Simulation summary

## Lu$_3$Ga$_5$O$_{12}$ garnet
r2SCAN with HSE06 band edges results
p-type limit of E$_F$ − E$_V$: 0.93 eV
depth of the n-type pinning level below E$_C$: 0.08 eV

## SrCaMgSbAs in Cmc2$_1$, no. 36
r2SCAN+rVV10 with HSE06 band edges results
p-type limit of E$_F$ − E$_V$: 0.16 eV
depth of the n-type pinning level below E$_C$: -0.28 eV

## Sr4Se3S in P4/mmm
r2SCAN+rVV10 with HSE06 band edges results
p-type limit of E$_F$ − E$_V$: -0.48 eV
depth of the n-type pinning level below E$_C$: -1.41 eV

## Ga27As26N in P1
r2SCAN with HSE06 band edges results
p-type limit of E$_F$ − E$_V$: -0.75 eV
depth of the n-type pinning level below E$_C$: 0.00 eV

## IrSbP in P2$_1$/c, no. 14
r2SCAN with HSE06 band edges results
p-type limit of E$_F$ − E$_V$: -0.90 eV
depth of the n-type pinning level below E$_C$: -0.41 eV

## Ba$_4$La$_3$F$_{17}$ in P1, no. 1
r2SCAN with HSE06 band edges results
remark: only lower bounds
p-type limit of E$_F$ − E$_V$: 0.80 eV
depth of the n-type pinning level below E$_C$: 1.39 eV

## AsP$_5$ in Cm, no. 8
r2SCAN+rVV10 with HSE06 band edges results
p-type limit of E$_F$ − E$_V$: -1.12 eV
depth of the n-type pinning level below E$_C$: -0.56 eV

## defect chalcopyrite ZnGa$_2$Se$_4$ in I$\bar{4}$, no. 82
r2SCAN with HSE06 band edges results
p-type limit of E$_F$ − E$_V$: 0.69 eV
depth of the n-type pinning level below E$_C$: 0.47 eV

## α-SrSiO$_3$
r2SCAN with HSE06 band edges results
remark: only lower bounds
p-type limit of E$_F$ − E$_V$: 1.05 eV
depth of the n-type pinning level below E$_C$: 0.26 eV

## Ti$_2$FePtSb$_2$ in I$\bar{4}$2d, no. 122
r2SCAN with HSE06 band edges results
p-type limit of E$_F$ − E$_V$: 0.42 eV
depth of the n-type pinning level below E$_C$: 0.45 eV

## CdTe in P6$_4$22, no. 181
r2SCAN+rVV10 with HSE06 band edges results
p-type limit of E$_F$ − E$_V$: -0.06 eV

## ordered Mg$_{0.5}$Cd$_{0.5}$Te in P3m1, no. 156
r2SCAN+rVV10 with HSE06 band edges results
p-type limit of E$_F$ − E$_V$: -0.09 eV
depth of the n-type pinning level below E$_C$: -0.03 eV